Simulation summary

With r2SCAN, we obtain for Re(Ga) in β-Ga2O3 (Ga site with O coordination number 6 and average bond distance 2.00 Å, supercell moment 2 μB for charge +2, 3 μB for charge +1) (remark: the host also self-traps holes; from an extrapolated curve; such barriers missed their lab check, and real ones can be far lower) a classical capture barrier from the configuration-coordinate curves (hole capture at charge +1) of 0.02 eV.
Calculations on Au(Ga) in zincblende GaAs (net magnetization 3 μB (q = +1), 2 μB (q = 0)) with r2SCAN (remark: the spin is unsure; one charge would lose its carrier to a band; such barriers missed their lab check, and real ones can be far lower) yield a classical capture barrier from the configuration-coordinate curves (hole capture at charge 0) of 0.11 eV.
With DD-r²SCAN, we obtain for a nearest-neighbor Au(Si)–Si(i) pair in c-Si (total spin moment of 1 μB in the 0 charge state and 0 μB in the -1 charge state, with a metastable structure in the 0 charge state) (remark: it has rearranged away from the named sites; one charge is never the lowest (negative U); the carrier changes its orbital on the way; one vibration describes it poorly; such barriers missed their lab check, and real ones can be far lower) a classical capture barrier from the configuration-coordinate curves (electron capture at charge 0) of 0.07 eV and a Marcus capture barrier (electron capture at charge 0) of 0.02 eV.
With DD-r²SCAN, we obtain for a nearest-neighbor As(N)–As(N) pair in α-GaN (net magnetization 0 μB (q = +2), 1 μB (q = +1)) (remark: such barriers missed their lab check, and real ones can be far lower) a classical capture barrier from the configuration-coordinate curves (electron capture at charge +2) of 0.66 eV, a Marcus capture barrier (electron capture at charge +2) of 0.62 eV, a classical capture barrier from the configuration-coordinate curves (hole capture at charge +1) of 0.09 eV and a Marcus capture barrier (hole capture at charge +1) of 0.03 eV.
Calculations on a nearest-neighbor Ca(Al)–H(i) pair in w-AlN (net magnetization 1 μB (q = -1), 0 μB (q = -2)) with DD-r²SCAN (remark: one charge is never the lowest (negative U); the pair isn't bound at some charges; such barriers missed their lab check, and real ones can be far lower) yield a classical capture barrier from the configuration-coordinate curves (electron capture at charge -1) of 0.58 eV, a Marcus capture barrier (electron capture at charge -1) of 0.74 eV and a Marcus capture barrier (hole capture at charge -2) of 0.72 eV.
With DD-r²SCAN, we obtain for Nb on Hf's site next to Si on Hf's site in monoclinic HfO2 (P21/c) (net spin 1 μB at charge -2 and 2 μB at charge -3) (remark: may be a broken-symmetry spin state; the pair isn't bound at some charges; such barriers missed their lab check, and real ones can be far lower) a classical capture barrier from the configuration-coordinate curves (electron capture at charge -2) of 0.05 eV and a Marcus capture barrier (electron capture at charge -2) of 0.05 eV.
Calculations on a nearest-neighbor B(Si)–P(Si) pair in alpha-quartz SiO2 (P3_221) (total spin moment of 1 μB in the -1 charge state and 0 μB in the -2 charge state, with a metastable structure in the -1 charge state) with DD-r²SCAN (remark: one charge is never the lowest (negative U); the pair isn't bound at some charges; one vibration describes it poorly; such barriers missed their lab check, and real ones can be far lower) yield a classical capture barrier from the configuration-coordinate curves (electron capture at charge -1) of 0.01 eV, a Marcus capture barrier (electron capture at charge -1) of 0.01 eV and a Marcus capture barrier (hole capture at charge -2) of 1.66 eV.
Calculations on Li(Al) in alpha-Al2O3 (net magnetization 0 μB (q = 0), 1 μB (q = -1)) with DD-r²SCAN (remark: a lower electronic state was found; one vibration describes it poorly; such barriers missed their lab check, and real ones can be far lower) yield a classical capture barrier from the configuration-coordinate curves (hole capture at charge -1) of 0.50 eV.